Compound & Space group & System & Functional & Result \\
\hline
GeSnTe$_{3}$ & P2$_{1}$/c, monoclinic & - & r²SCAN+rVV10 & nearest neighbours (Ge–Te) 2.57 Å; nearest neighbours (Sn–Te) 2.97 Å \\
S$_{3}$Ti & P2$_{1}$/m, monoclinic & N-on-S substitution, site 2e at 0.62 0.25 0.83, in the growth that favours it most & r²SCAN+rVV10 with HSE06 band edges & formation energy with Fermi level at valence band top (charge 0) 2.59 eV; formation energy with Fermi level at valence band top (charge -1) 3.07 eV \\